Calculated properties

CaF2 (Fm-3m), In on Ca's site, in the growth that favours it most, with chemical potentials relative to the elements of 0 eV for In and -5.21 eV for Ca
functional: r2SCAN with HSE06 band edges
remark: a lower state may be missing; an unsure finite-size correction; not checked against measurements
energy of formation for net charge -5 with the electron chemical potential at the VBM: 44.65 eV

amorphous SiO2 with 4.1×10¹⁴ OH/cm², WCl5 adsorbed, 1.45 nm² surface unit cell, gas-phase pressure of 10 Pa
functional: transition-state theory on r2SCAN+rVV10
remark: not checked against measurements; one patch of a glass that a learned potential made; the slab has a lower form
log10 θ_mol,eq (fractional, non-reactive) at 250 °C: -3.5

interstitial O2 molecule in amorphous In-Ga-Zn oxide (In:Ga:Zn = 4:2:3), site next to a void, relaxing at q = 0 to triplet O2 with one O–In bond of 2.59 Å and no metal bond on the other O
functional: HSE
remark: a learned potential made the glass; not checked against measurements, and a related check on crystals missed; one site in one model
(2−/0) level's depth below the conduction band minimum: 0.60 eV

amorphous indium gallium zinc oxide with an atomic ratio of In:Ga:Zn = 1:2:1, O atom (bonded to 1 In and 2 Ga; 3.89 Å from the defect) at interstitial H (charge -1; as H on metal; nearest metals Zn at 1.8 Å, In at 1.9 Å, Zn at 2.8 Å, Ga at 3.0 Å and Zn at 3.2 Å)
functional: r²SCAN
remark: such values missed their lab check; a learned potential made the glass; usually not the lowest form at this charge; includes a lasting rearrangement of the glass
C_Q (e²qQ/h) of ¹⁷O: 5.47 MHz
EFG tensor asymmetry: 0.75

short-circuited Mo(110)/Hf0.5Zr0.5O2(001)/Mo(110) capacitor with a polar Pca2_1 film, 8 cation planes thick, ordered alloy, bcc Mo strained to fit the film, abrupt single-domain model, polarization counted from cubic fluorite, with Al in place of all the outermost cations and 1/2 O removed for each outermost cation at its top interface, at the top electrode
functional: PBEsol on r2SCAN+rVV10 geometries
remark: the same calculation in r2SCAN+rVV10 missed its lab check; includes any change in the interface's bonding
change in electron Schottky barrier height on polarization reversal (P away from minus toward the electrode): 1.63 eV

amorphous indium gallium zinc oxide with an atomic ratio of In:Ga:Zn = 2:1:1, O atom (neighbours Zn at 1.92 Å (which has 3 O), In at 2.10 Å (5 O), In at 2.12 Å (6 O); 2.68 Å from the defect) at interstitial H (charge -1; as H on metal; nearest metals Zn at 1.7 Å, Zn at 1.7 Å, In at 2.5 Å, Ga at 3.0 Å and Zn at 3.2 Å)
functional: HSE06 ΔSCF on r2SCAN geometries
remark: not checked against measurements; a learned potential made the glass; usually not the lowest form at this charge; without the cell's charged background, about 0.2 eV higher per unit of positive charge
ΔE_B(O 1s) with respect to the pristine-film O average: -0.72 eV

ScCl3 adsorbed on (111)-oriented, Al/Sc-terminated Al3Sc after predeposition of 16.4 Al atoms per nm², simulation cell of 1.16 nm² in the surface plane
functional: rev-vdW-DF2
remark: the surface itself rearranges
Bader charge on the adsorbate (net): -0.87 e
adsorption-induced work function change: 0.24 eV
wavenumber of the stiffest harmonic adsorbate mode: 284 cm^-1

substitutional Cl at the O site in amorphous InGaZnO4, oxygen position formerly bound to gallium (1.83 Å) and indium (2.11, 2.18, 2.27 Å), electron chemical potential at the CBM, atomic references ½Cl2 and ½O2
functional: HSE06 (relaxed in HSE06)
remark: a learned potential made the glass; not checked against measurements; one site in one model; the ion has left its site, so it's more like an interstitial near a neutral vacancy; includes a lasting rearrangement of the glass
E_form, charge state -1: 2.47 eV